First-principles data

DD-RSH-CAM run on monoclinic ZrO2, B substituting for Zr (B_Zr) (remark: this method missed its lab check) finished: transition level above valence band (0/-1) = 1.74 eV, transition level below conduction band (0/-1) = 4.54 eV
r²SCAN run on extra Sb atom in OSG (SiCOH) with a methyl group on every Si, averaged over the lowest-energy site in each cell (remark: not checked against measurements; the glass is a bond-switching model) finished: transition level above valence band (+2/+1) = 0.13 eV, transition level above valence band (+1/0) = 2.08 eV, transition level above valence band (0/-1) = 4.41 eV
HSE06 on r²SCAN geometries run on single interstitial Cu atom in a-WO3, averaged over the lowest-energy site in each cell (remark: not checked against measurements; a learned potential made the glass) finished: transition level above valence band (+2/+1) = 3.00 eV
HSEsol run on wurtzite AlN in P6_3mc, H-Zn pair (H_i–Zn_Al), most stable configuration of each charge state (remark: not checked against measurements) finished: transition level above valence band (+1/0) = 0.06 eV, pressure coefficient of the transition level's height above the valence band (+1/0) = -2 meV/GPa, pressure coefficient of the transition level's depth below the conduction band (+1/0) = 45 meV/GPa
dielectric-dependent range-separated hybrid r²SCAN run on O on an inner site of N in free-standing monolayer MoSi2N4 (remark: depends on the cell's size; such values missed their lab check) finished: transition level above valence band (0/-1) = 2.92 eV, transition level below conduction band (0/-1) = -0.08 eV, transition level relative to the vacuum level (0/-1) = -3.10 eV
dielectric-dependent range-separated hybrid r²SCAN run on free-standing 1T-SnS2 monolayer with Sb at the S site (remark: such values missed their lab check) finished: transition level above valence band (0/-1) = 2.08 eV, transition level below conduction band (0/-1) = 1.51 eV, transition level relative to the vacuum level (0/-1) = -5.95 eV
DD-RSH-CAM run on α-Si3N4, Pt in an interstitial position (Pt_i) (remark: a lower state may be missing; spin-orbit coupling matters here, and is left out; less sure for a partly filled d or f shell; this method missed its lab check) finished: transition level above valence band (+2/+1) = 1.54 eV, transition level below conduction band (+2/+1) = 5.71 eV, transition level above valence band (+1/0) = 2.93 eV, transition level below conduction band (+1/0) = 4.32 eV, transition level above valence band (0/-2) = 5.31 eV, transition level below conduction band (0/-2) = 1.94 eV
r²SCAN+rVV10 run on Ni on Te's site in free-standing monolayer 2H-MoTe2 (remark: such values missed their lab check) finished: transition level above valence band (+1/0) = -0.14 eV, transition level below conduction band (+1/0) = 1.31 eV, transition level relative to the vacuum level (+1/0) = -5.21 eV, transition level above valence band (0/-1) = 0.97 eV, transition level below conduction band (0/-1) = 0.20 eV, transition level relative to the vacuum level (0/-1) = -4.10 eV